Simulation summary

| Formula | System | Theory | Remark | Result |
|---|---|---|---|---|
| pre-reaction complex of the gas-phase ligand exchange NbF5 + AlH(CH3)2 → NbHF4 + Al(CH3)2F | total electron spin 0 | ωB97M-V//ωB97X-D3(BJ) | not checked against measurements | enthalpy at 298 K relative to the separated reactants -97.6 kJ/mol |
| a-In-Ga-O (cation ratio In:Ga = 3:1) | O atom (bonded to 2 In and 1 Ga at 1.82 to 2.18 Å), melt-quench model no. 1, without defects | DFT-r2SCAN | such values missed their lab check; a learned potential made the glass | quadrupole coupling C_Q of ¹⁷O 4.46 MHz; field-gradient asymmetry η 0.71 |